DFT (r2SCAN) run on monoclinic Na2S3SeSnZr (#6) finished: mean nearest-neighbour (NN) distance of selenium for a coordination number of 6 = 2.881 Å, mean nearest-neighbour (NN) distance of sulfur for a coordination number of 6 = 2.830 Å